First-principles data

[r²SCAN] amorphous phase of In-Ga-Zn-O with 2:1:3 cation stoichiometry, O atom (bonded to 2 In and 2 Zn at 2.04 to 2.16 Å), pristine, quenched model 5 (remark: such values missed their lab check; a learned potential made the glass): C_Q(¹⁷O) = 3.43 MHz, asymmetry parameter η of the electric field gradient tensor = 0.66
[HSE06 on r²SCAN geometries] amorphous indium-zinc oxide (1:2 In:Zn), O atom (bonded to 1 In and 3 Zn; 3.39 Å from the defect) at an O vacancy (charge 0; the missing O was bonded to 1 In and 3 Zn; nearest metals Zn at 1.7 Å, Zn at 1.8 Å, In at 2.2 Å, Zn at 2.7 Å and In at 3.0 Å) (remark: such values missed their lab check; a learned potential made the glass; it may ionize in a larger cell; includes a lasting rearrangement of the glass; the sign means little, as η is near 1): C_Q(¹⁷O) = -2.24 MHz
[LAK on r²SCAN geometries] amorphous phase of In-Ga-Zn-O with 2:3:1 cation stoichiometry, O atom (bonded to 3 Ga; 3.02 Å from the defect) at an O vacancy (charge +2; the missing O was bonded to 2 In and 2 Ga; nearest metals Ga at 2.1 Å, In at 2.3 Å, Ga at 2.4 Å, In at 2.7 Å and Ga at 3.3 Å) (remark: such values missed their lab check; a learned potential made the glass; the sign means little, as η is near 1): C_Q(¹⁷O) = -4.29 MHz
[r²SCAN] amorphous gallium-zinc oxide (2:1 Ga:Zn), O atom (bonded to 2 Ga and 1 Zn; 2.48 Å from the defect) at interstitial H (charge -1; as a hydroxyl; nearest metals Ga at 2.5 Å, Zn at 2.6 Å, Ga at 2.7 Å, Zn at 2.7 Å and Zn at 2.9 Å) (remark: such values missed their lab check; a learned potential made the glass; metals trap two of the electrons; includes a lasting rearrangement of the glass): C_Q(¹⁷O) = 4.01 MHz, asymmetry parameter η of the electric field gradient tensor = 0.52
[LAK on r²SCAN geometries] amorphous indium-gallium oxide (2:1 In:Ga), O atom (bonded to 2 In and 1 Ga; 3.82 Å from the defect) at interstitial H (charge -1; as a hydroxyl; nearest metals Ga at 2.5 Å, In at 2.5 Å, In at 2.9 Å, In at 2.9 Å and Ga at 2.9 Å) (remark: such values missed their lab check; a learned potential made the glass; metals trap two of the electrons, and in HSE06 such forms are almost never as stable as charge +1; includes a lasting rearrangement of the glass): C_Q(¹⁷O) = 4.78 MHz
[LAK on r²SCAN geometries] amorphous In-Ga-Zn oxide (In:Ga:Zn = 1:2:1), O atom (bonded to 1 In and 2 Ga; 2.78 Å from the defect) at interstitial H (charge +1; as a hydroxyl; nearest metals Zn at 2.2 Å, Zn at 2.6 Å, Ga at 2.7 Å, Ga at 2.8 Å and In at 2.9 Å) (remark: such values missed their lab check; a learned potential made the glass): C_Q(¹⁷O) = 4.94 MHz
[LAK on r²SCAN geometries] amorphous Ga-Zn oxide (Ga:Zn = 1:1), O atom (bonded to 2 Ga and 1 Zn; 3.23 Å from the defect) (the higher in coupling of 2 such) at an O vacancy with one H 2.4 Å away (charge -1; as H on metal; the missing O was bonded to 1 Ga and 2 Zn; the metals nearest to the vacant site are Ga at 1.4 Å, Zn at 1.6 Å, Zn at 1.7 Å, Ga at 3.3 Å and Ga at 3.4 Å) (remark: such values missed their lab check; a learned potential made the glass; metals trap two of the electrons; the sign means little, as η is near 1): C_Q(¹⁷O) = 5.22 MHz
[LAK on r²SCAN geometries] amorphous indium-zinc oxide (1:1 In:Zn), O atom (bonded to 1 In and 2 Zn; to 2 In and 2 Zn without the defect; 3.13 Å from the defect) at an O vacancy holding one H (charge -1; as H on metal; the missing O was bonded to 1 In and 2 Zn; nearest metals Zn at 1.8 Å, In at 2.4 Å, Zn at 2.4 Å, In at 3.4 Å and Zn at 3.7 Å) (remark: such values missed their lab check; a learned potential made the glass; it may ionize in a larger cell; metals trap two of the electrons, and in HSE06 such forms are almost never as stable as charge +1): C_Q(¹⁷O) = 4.14 MHz
[LAK on r²SCAN geometries] amorphous phase of In-Ga-Zn-O with 3:1:1 cation stoichiometry, O atom (bonded to 4 In; 2.65 Å from the defect) at an O vacancy holding one H (charge -1; as H on metal; the missing O was bonded to 2 In and 2 Zn; nearest metals Zn at 1.7 Å, In at 1.9 Å, Zn at 2.2 Å, In at 2.4 Å and Zn at 3.3 Å) (remark: such values missed their lab check; a learned potential made the glass; it may ionize in a larger cell; metals trap two of the electrons, and in HSE06 such forms are almost never as stable as charge +1): C_Q(¹⁷O) = 3.36 MHz
[LAK on r²SCAN geometries] amorphous indium-gallium oxide (1:2 In:Ga), O atom (bonded to 2 Ga; 3.40 Å from the defect) at an O vacancy holding one H (charge -1; as H on metal; the missing O was bonded to 3 Ga; nearest metals Ga at 1.9 Å, Ga at 2.2 Å, Ga at 2.5 Å, Ga at 2.5 Å and Ga at 2.9 Å) (remark: such values missed their lab check; a learned potential made the glass; metals trap two of the electrons, and in HSE06 such forms are almost never as stable as charge +1; includes a lasting rearrangement of the glass): C_Q(¹⁷O) = -5.82 MHz
[r²SCAN] amorphous gallium-zinc oxide (1:5 Ga:Zn), O atom (bonded to 1 Ga and 3 Zn at 1.82 to 2.13 Å), pristine, quenched model 3 (remark: such values missed their lab check; a learned potential made the glass): C_Q(¹⁷O) = -1.72 MHz, asymmetry parameter η of the electric field gradient tensor = 0.60
[HSE06 on r²SCAN geometries] amorphous Ga-Zn oxide (Ga:Zn = 5:1), O atom (bonded to 3 Ga at 1.84 to 1.94 Å), defect-free, quenched sample 5 (remark: such values missed their lab check; a learned potential made the glass): C_Q(¹⁷O) = 5.63 MHz
[LAK on r²SCAN geometries] amorphous phase of In-Ga-Zn-O with 1:4:1 cation stoichiometry, O atom (bonded to 1 Ga and 2 Zn; 3.02 Å from the defect) at an O vacancy (charge +2; the missing O was bonded to 1 In, 1 Ga and 1 Zn; nearest metals Ga at 2.4 Å, Zn at 2.6 Å, In at 2.6 Å, Ga at 2.8 Å and Ga at 2.9 Å) (remark: such values missed their lab check; a learned potential made the glass; the sign means little, as η is near 1): C_Q(¹⁷O) = -4.39 MHz
[HSE06 on r²SCAN geometries] amorphous phase of In-Ga-Zn-O with 3:2:1 cation stoichiometry, O atom (bonded to 1 In, 1 Ga and 2 Zn; 2.75 Å from the defect) at an O vacancy holding one H (charge -1; as H on metal; the missing O was bonded to 1 In, 2 Ga and 1 Zn; nearest metals Ga at 1.8 Å, In at 1.9 Å, Ga at 2.3 Å, Zn at 2.3 Å and Ga at 3.5 Å) (remark: such values missed their lab check; a learned potential made the glass; metals trap two of the electrons, and in HSE06 such forms are almost never as stable as charge +1): C_Q(¹⁷O) = 2.79 MHz
[HSE06 on r²SCAN geometries] amorphous In-Ga-Zn oxide (In:Ga:Zn = 2:1:2), O atom (bonded to 2 In and 1 Ga at 1.84 to 2.15 Å), defect-free, quenched sample 5 (remark: such values missed their lab check; a learned potential made the glass): C_Q(¹⁷O) = 6.12 MHz
[HSE06 on r²SCAN geometries] amorphous In-Ga oxide (In:Ga = 1:5), O atom (neighbours Ga at 1.86 Å (which has 4 O), Ga at 1.92 Å (3 O), Ga at 1.98 Å (5 O); 2.4 Å from the defect) at an O vacancy (charge 0; the missing O was bonded to 1 In and 2 Ga; nearest metals In at 1.4 Å, Ga at 1.5 Å, Ga at 2.5 Å, In at 3.4 Å and Ga at 3.6 Å) (remark: such values missed their lab check; a learned potential made the glass): C_Q(¹⁷O) = 6.01 MHz, asymmetry parameter η of the electric field gradient tensor = 0.42
[r²SCAN] amorphous indium-gallium oxide (3:1 In:Ga), O atom (bonded to 4 In; 2.85 Å from the defect) at an O vacancy holding one H (charge +1; as H on metal; the missing O was bonded to 3 In and 1 Ga; nearest metals In at 2.0 Å, In at 2.4 Å, Ga at 2.5 Å, In at 2.6 Å and In at 2.8 Å) (remark: such values missed their lab check; a learned potential made the glass; includes a lasting rearrangement of the glass): C_Q(¹⁷O) = 3.64 MHz, asymmetry parameter η of the electric field gradient tensor = 0.13
[HSE06 on r²SCAN geometries] amorphous indium-zinc oxide (2:1 In:Zn), O atom (neighbours Zn at 1.97 Å (which has 4 O), In at 2.15 Å (4 O), In at 2.22 Å (6 O), In at 2.34 Å (6 O); 2.69 Å from the defect) at an O vacancy (charge +2; the missing O was bonded to 3 In; nearest metals In at 2.0 Å, In at 2.5 Å, In at 3.4 Å, In at 3.5 Å and In at 3.7 Å) (remark: such values missed their lab check; a learned potential made the glass; the sign means little, as η is near 1): C_Q(¹⁷O) = -4.06 MHz, asymmetry parameter η of the electric field gradient tensor = 1
[r²SCAN] amorphous indium-zinc oxide (5:1 In:Zn), O atom (bonded to 4 In; 3.37 Å from the defect) at an O vacancy with one H 2.8 Å away (charge -1; as H on metal; the missing O was bonded to 3 In; the metals nearest to the vacant site are In at 1.5 Å, In at 1.9 Å, In at 2.3 Å, In at 2.8 Å and In at 3.4 Å) (remark: such values missed their lab check; a learned potential made the glass; metals trap two of the electrons, and in HSE06 such forms are almost never as stable as charge +1): C_Q(¹⁷O) = 0.95 MHz, asymmetry parameter η of the electric field gradient tensor = 0.88
[r²SCAN] amorphous indium-gallium oxide (1:1 In:Ga), O atom (bonded to 2 In and 2 Ga at 1.87 to 2.33 Å), pristine, quenched model 7 (remark: such values missed their lab check; a learned potential made the glass): C_Q(¹⁷O) = 3.62 MHz, asymmetry parameter η of the electric field gradient tensor = 0.89
[r²SCAN] amorphous In-Ga-Zn oxide (In:Ga:Zn = 4:1:1), O atom (bonded to 1 In and 3 Zn; 3.80 Å from the defect) at interstitial H (charge -1; as a hydroxyl; nearest metals Zn at 2.5 Å, In at 2.5 Å, In at 2.7 Å, In at 2.8 Å and In at 3.0 Å) (remark: such values missed their lab check; a learned potential made the glass; metals trap two of the electrons, and in HSE06 such forms are almost never as stable as charge +1; includes a lasting rearrangement of the glass): C_Q(¹⁷O) = -2.27 MHz, asymmetry parameter η of the electric field gradient tensor = 0.54
[r²SCAN] non-crystalline InGaZnO4 formed by cooling at 3 kelvin per picosecond, O atom (bonded to 1 In, 1 Ga and 1 Zn; 3.37 Å from the defect) at an O vacancy (charge +2; the missing O was bonded to 2 In and 1 Ga; nearest metals In at 2.0 Å, Ga at 2.1 Å, Ga at 2.5 Å, In at 2.7 Å and Ga at 3.3 Å) (remark: such values missed their lab check; a learned potential made the glass): C_Q(¹⁷O) = 4.32 MHz, asymmetry parameter η of the electric field gradient tensor = 0.59
[r²SCAN] amorphous gallium-zinc oxide (1:2 Ga:Zn), O atom (bonded to 1 Ga and 3 Zn; 3.66 Å from the defect) at an O vacancy with one H 3.9 Å away (charge -1; as H on metal; the missing O was bonded to 4 Zn; the metals nearest to the vacant site are Zn at 1.6 Å, Zn at 1.8 Å, Zn at 1.9 Å, Zn at 2.1 Å and Zn at 2.9 Å) (remark: such values missed their lab check; a learned potential made the glass; it may ionize in a larger cell; metals trap two of the electrons, and in HSE06 such forms are almost never as stable as charge +1): C_Q(¹⁷O) = -3.84 MHz, asymmetry parameter η of the electric field gradient tensor = 0.24
[r²SCAN] glassy Ga2O3, O atom (bonded to 3 Ga; 2.21 Å from the defect) at an O vacancy holding two H (charge +2; as one H on metal and a hydroxyl; the missing O was bonded to 3 Ga; nearest metals Ga at 1.8 Å, Ga at 1.9 Å, Ga at 2.3 Å, Ga at 3.0 Å and Ga at 3.7 Å) (remark: such values missed their lab check; a learned potential made the glass; the sign means little, as η is near 1): C_Q(¹⁷O) = -4.63 MHz, asymmetry parameter η of the electric field gradient tensor = 0.94
[HSE06 on r²SCAN geometries] amorphous phase of In-Ga-Zn-O with 1:1:2 cation stoichiometry, O atom (bonded to 1 Ga and 3 Zn; 3.50 Å from the defect) at an O vacancy holding one H (charge +1; as H on metal; the missing O was bonded to 2 Ga and 1 Zn; nearest metals Ga at 1.7 Å, Zn at 2.1 Å, Ga at 2.4 Å, Zn at 3.5 Å and Zn at 3.6 Å) (remark: such values missed their lab check; a learned potential made the glass): C_Q(¹⁷O) = -3.59 MHz